Crystal	System	Theory	Remark	Result
amorphous In-Ga-Zn oxide (In:Ga:Zn = 1:4:1)	O atom (bonded to 2 Ga and 1 Zn at 1.81 to 2.07 Å), defect-free, quenched sample 3	LAK on r2SCAN geometries	such values missed their lab check; a learned potential made the glass	quadrupole coupling C_Q of ¹⁷O 5.61 MHz
amorphous Ga-Zn oxide (Ga:Zn = 1:1)	O atom (bonded to 2 Ga and 1 Zn at 1.81 to 2.27 Å), defect-free, quenched sample 7	r2SCAN with semicore states	such values missed their lab check; a learned potential made the glass; the sign means little, as η is near 1	quadrupole coupling C_Q of ¹⁷O 4.51 MHz
amorphous In-Ga-O with In:Ga = 1:2	O atom (bonded to 1 In and 2 Ga at 1.87 to 2.08 Å), sample 6, generated by quenching, no defect introduced	LAK on r2SCAN geometries	such values missed their lab check; a learned potential made the glass	quadrupole coupling C_Q of ¹⁷O 5.24 MHz
amorphous In-Ga-Zn-O (In:Ga:Zn = 5:1:3)	O atom (bonded to 1 In and 2 Zn at 1.90 to 2.05 Å), sample 5, generated by quenching, no defect introduced	LAK on r2SCAN geometries	such values missed their lab check; a learned potential made the glass	quadrupole coupling C_Q of ¹⁷O 4.08 MHz
a-InGaZnO₄ obtained at a quenching rate of 3 K ps⁻¹	O atom (bonded to 3 In and 1 Ga; 2.26 Å from the defect) at interstitial H (charge -1; as a hydroxyl; nearest metals Zn at 2.5 Å, In at 2.6 Å, In at 2.7 Å, In at 2.7 Å and In at 2.7 Å)	LAK on r2SCAN geometries	such values missed their lab check; a learned potential made the glass; metals trap two of the electrons, and in HSE06 such forms are almost never as stable as charge +1; includes a lasting rearrangement of the glass	quadrupole coupling C_Q of ¹⁷O -3.67 MHz
amorphous In-Ga-Zn-O (In:Ga:Zn = 2:3:1)	O atom (bonded to 1 In, 1 Ga and 1 Zn; 3.98 Å from the defect) at interstitial H (charge +1; as a hydroxyl; nearest metals Zn at 2.3 Å, Ga at 2.6 Å, In at 2.6 Å, In at 2.7 Å and Ga at 2.9 Å)	HSE06 on r2SCAN geometries	such values missed their lab check; a learned potential made the glass	quadrupole coupling C_Q of ¹⁷O 6.39 MHz
amorphous In-Ga oxide (In:Ga = 1:5)	O atom (bonded to 2 In and 2 Ga at 1.88 to 2.32 Å), defect-free, quenched sample 8	r2SCAN with semicore states	such values missed their lab check; a learned potential made the glass	quadrupole coupling C_Q of ¹⁷O 1.86 MHz
amorphous In-Ga-Zn-O (In:Ga:Zn = 2:1:3)	O atom (bonded to 2 In and 2 Zn at 1.97 to 2.28 Å), sample 6, generated by quenching, no defect introduced	LAK on r2SCAN geometries	such values missed their lab check; a learned potential made the glass	quadrupole coupling C_Q of ¹⁷O 2.48 MHz
amorphous In-Zn-O with In:Zn = 2:1	O atom (bonded to 4 In; 3.00 Å from the defect) at an O vacancy with one H 2.8 Å away (charge -1; as H on metal; the missing O was bonded to 3 In; the metals nearest to the vacant site are In at 1.4 Å, Zn at 2.0 Å, Zn at 2.4 Å, In at 2.5 Å and Zn at 3.2 Å)	r2SCAN	such values missed their lab check; a learned potential made the glass; the structure isn't a minimum in HSE06; it may ionize in a larger cell; metals trap two of the electrons, and in HSE06 such forms are almost never as stable as charge +1	quadrupole coupling C_Q of ¹⁷O -2.06 MHz; field-gradient asymmetry η 0.24
amorphous Ga-Zn-O with Ga:Zn = 5:1	O atom (bonded to 2 Ga and 1 Zn; 2.85 Å from the defect) at an O vacancy (charge 0; the missing O was bonded to 2 Ga and 1 Zn; nearest metals Ga at 1.4 Å, Ga at 1.6 Å, Zn at 2.3 Å, Ga at 2.8 Å and Ga at 3.2 Å)	r2SCAN	such values missed their lab check; a learned potential made the glass	quadrupole coupling C_Q of ¹⁷O 5.39 MHz; field-gradient asymmetry η 0.69
amorphous In-Ga-Zn-O (In:Ga:Zn = 1:2:1)	O atom (neighbours Ga at 1.82 Å (which has 4 O), Ga at 1.87 Å (4 O), In at 2.27 Å (6 O); 2.66 Å from the defect) at an O vacancy (charge +2; the missing O was bonded to 2 Ga and 1 Zn; nearest metals Ga at 2.5 Å, Zn at 2.7 Å, Ga at 2.7 Å, Ga at 2.9 Å and Ga at 3.1 Å)	r2SCAN	such values missed their lab check; a learned potential made the glass	quadrupole coupling C_Q of ¹⁷O 5.14 MHz; field-gradient asymmetry η 0.51
amorphous In-Zn oxide (In:Zn = 5:1)	O atom (bonded to 2 In and 1 Zn at 1.89 to 2.12 Å), defect-free, quenched sample 5	r2SCAN with semicore states	such values missed their lab check; a learned potential made the glass	quadrupole coupling C_Q of ¹⁷O 5.01 MHz